| Crystal | Space group | Case | Theory | Remark | Result | experimental value |
|---|---|---|---|---|---|---|
| ScICl | P-1 | - | TM | doubtful: it includes the strain energy of another functional's geometry | formation energy from the elements -1.7 eV per atom | - |
| Pd4AgAu2 | C2 | C2 order | EAM (force field) | - | transverse sound velocity vt of the polycrystalline aggregate 1.667 km s⁻¹; θD from the mean sound velocity 224.6 K | - |
| VRuCoPt | Pmmm | - | DFT (LDA) | - | calculated band gap 0.0 eV | - |
| Ba4IrS6 | R-3c | - | MACE-MPA-0 (machine-learned potential) | without LO-TO splitting | highest-frequency Γ mode without LO–TO splitting 292 cm^-1 | - |
| K2NiPbO4 | P2/m | - | DFT-r2SCAN | - | electron effective mass m* 0.45 mₑ | - |
| TaSi2C3 | P3m1 | - | DFT-r2SCAN | - | density of electronic states g(E) within roughly 0.2 eV on either side of the Fermi level 0.433 states/eV per atom | - |
| ordered In0.5Al0.5P0.5Sb0.5 | P21/m | - | DFT (LDA) | doubtful: it includes the strain energy of another functional's geometry | formation energy from the elements -0.1 eV per atom | - |
| ordered CuAl0.5Ga0.5Se2 | I-4 | - | DFT-r2SCAN | - | electron effective mass m* 0.12 mₑ | - |
| rhombohedral LaGaO3 | R-3c | +5.4% shear strain between [0001] and [1-100] | r2SCANh | - | calculated band gap 5.1 eV | unstrained LaGaO3 (orthorhombic perovskite, Pnma): band gap 4.4 eV |
| Ag2ZnSnS4 | I-42m | - | DFT-HSE06 | - | calculated band gap 1.4 eV | - |
| LaTi2B2 | I4/mmm | - | MACE-MPA-0 (machine-learned potential) | - | C44 23.29 GPa; polycrystalline Poisson's ratio ν (Hill average) 0.282; longitudinal acoustic velocity (polycrystalline average) 4.373 km s⁻¹; transverse sound velocity vt of the polycrystalline aggregate 2.411 km s⁻¹; θD from the mean sound velocity 311.7 K | - |
| anti-CdCl2-type Cs2O | - | +3% biaxial strain in the (0001) plane | PET-OMat-S (machine-learned potential) | - | E_strained − E_unstrained 4.636 meV per atom; mean in-plane normal stress in the tension-positive convention 0.651 GPa | - |
| R-Nb2O5 | C2/m | +1% biaxial strain in the (010) plane | DFT-PBEsol | - | electron effective mass m* 0.62 mₑ | unstrained Nb2O5 (phase not stated): electron mass 3 m_e (density-of-states) |
| C6H2B2F2Se4 | P-1 | - | PET-MAD-S 1.6+D3(BJ) (machine-learned potential) | - | formation energy from the elements -0.4 eV per atom | - |
| GaS | R-3m | +2.4% uniaxial strain along [11-20] | r2SCAN+D3(BJ) | - | harmonic mean of the directional hole effective masses 0.449 mₑ; E_strained − E_unstrained 3.927 meV per atom; uniaxial stress (tension positive) 2.434 GPa | - |
| CrV2ZnN | P4/mmm | on the lattice of CrFe2ZnN | DFT (LDA) | - | magnetic moment per atom 0.0 μB per atom | - |